DFT results

With r²SCAN+rVV10, we obtain for the band of the antisymmetric B-H stretch of BH2 bonded to two Ge (one mode per cell) at the reacting site after the step B2H6(g) → BH3* + BH3(g) (at two bonded surface atoms (bare Ge and bare Ge)) on otherwise H-terminated Ge(110) (supercell cross-section 1.4 nm²) (remark: not checked against measurements; the product may have lower forms) an IR intensity per cell with the field normal to the surface of 1.4 km/mol.
With DFT-HSE06, we obtain for Fe on Al's site in InAl3As4 [P-43m] (an ordered alloy, with the pure elements as reservoirs) (remark: a hybrid suits this metal reservoir poorly; not checked against measurements) a ΔH_f (E_F = E_VBM + E_g/2) of 1.21 eV, a defect charge state q (E_F at midgap) of -1 e, a formation energy at the VBM for charge state 0 of 1.62 eV and a formation energy at the VBM for charge state -1 of 2.28 eV.
With PBE0-D3(BJ)//ωB97X-D3(BJ) (ωB97X-V for some structures), we obtain for the reactant complex of the gas-phase reaction Ru(cymene) + C6H5OH → RuH(OC6H5)(cymene) (triplet; second reactant: a molecular model of a phenolic hydroxyl; surface modeled: an oxidised carbon mask, or a resist; cymene: p-cymene) (remark: not checked against measurements) an enthalpy relative to the separated reactants at 298 K of -118.1 kJ/mol.
Calculations on a single Au adatom at a close-packed step of fcc Co(100) with RPBE yield a d(Co)_min at the bottom of the step of 2.65 Å, an AIM atomic charge at the step's foot of -0.44 e and an unsigned Hirshfeld atomic spin moment at the foot of the step of 0.08 μ_B.
With r²SCAN+rVV10, we obtain for 2-atom Re nucleus on a substrate-free MoS₂ monolayer with one S vacancy for every 16 top S sites (non-reacted adsorption configuration) (remark: this method missed its lab check; only one of the forms has an atom in the vacancy; rests on an intact structure that is metastable against reacting with the surface; the flat form isn't level) a relative energy of the upright or heaped isomer with respect to the flat-lying isomer of 2.87 eV.
With r²SCAN+rVV10, we obtain for one triplet O2 molecule in amorphous SnO2 (at one cell's bottleneck, in a ring of 6 Sn and 6 O atoms, centred 1.28 Å from the nearest atom of the undisturbed glass, closest contact O to O 2.15 Å) (remark: not checked against measurements; a learned potential made the glass; bonds of the glass change; the search can miss sites where the gas takes an electron or reacts; a lower path may be missing; the top is approximate, as no saddle converged) an energy barrier for permeation from the gas phase to the highest saddle point on the most favourable path through the glass of 4.11 eV, an activation energy for diffusion, from the most stable site to the top of the easiest path through the glass of 2.45 eV and a ΔZPE (permeation barrier) of 0.07 eV.
With DFT-HSE06, we obtain for free-standing WSi₂N₄ monolayer with C on an outer N site (remark: depends on the cell's size; not checked against measurements) a formation energy when neutral (from graphite and N2 gas) of 3.45 eV.
Calculations on the gas-phase abstraction Nb(CH3O)5 + O → Nb(CH3O)4(HCHO) + OH with ωB97X-D3(BJ) yield a first product's Hirshfeld charge on niobium of 1.00 e, an O-H distance (new bond, second product) of 0.98 Å, a second-product Mayer bond order for the newly created O–H bond of 0.99 and a Hirshfeld charge of the oxygen atom in the second product of -0.17 e.
Calculations on an As vacancy near the interface of pseudomorphic Al0.25Ga0.75As on GaAs(001) (0.7 Å into the GaAs from interface 1, at a site bonded to 4 Ga) with DFT-r2SCAN (remark: one site in one model; one charge is only metastable; the same calculation in HSE06 missed its lab check) yield a trap energy E_T − E_V for the +3/+2 transition, with respect to the GaAs valence band of -0.17 eV, a trap energy E_T − E_V for the +3/+1 transition, with respect to the GaAs valence band of -0.29 eV and a trap energy E_T − E_V for the +2/+1 transition, with respect to the GaAs valence band of -0.41 eV.
Calculations on the saddle-point configuration for an inward H hop at the Ru(10-11) surface (adsorbed H at 15.1 nm⁻² (10/cell), least-bound atom only, rest left on the surface, connecting its best site in the top 2.15 Å with its best site 2.15–4.3 Å into the slab) with rev-vdW-DF2 yield a maximum displacement of a substrate atom due to all H atoms in the supercell of 0.22 Å and a total strain energy of the substrate in the simulation cell, arising from all its H atoms of 0.62 eV.
With r²SCAN+rVV10, we obtain for the reaction O-H* + SiCl4 → O-SiCl3* + HCl (first ligand exchange) on hydroxylated In₂O₃(111) surface of the bixbyite phase, with 3.4 bridging OH per nm² (slab area 1.78 nm² per cell) (remark: the saddle covers only a later part of the step) a saddle-point distance R(H···Cl) of the bond formed in the reaction of 1.42 Å, a saddle-point distance R(Si···O) of the bond formed in the reaction of 1.59 Å, a TS bond length of the scissile O-H bond of 1.42 Å and a TS bond length of the scissile Si-Cl bond of 3.78 Å.
With r²SCAN+rVV10, we obtain for a gain peak (mostly the O-H stretch of OH bonded to two Al) in the infrared difference spectrum (after less before, reacting groups only, field normal to the surface, 20 cm-1 line width) of the step O-H* + (O)2HfCl2* → (O)3HfCl* + HCl (earlier: HfCl4 binds at O-H and loses Cl as HCl, then the grafted group loses Cl as HCl to another O-H) on hydroxylated α-Al₂O₃(0001) (15.3 bridging OH/nm²) (supercell cross-section 1.4 nm²) (remark: such values missed their lab check in r2SCAN+rVV10; the product may have lower forms) a vibrational frequency in the harmonic approximation of 3828 cm⁻¹.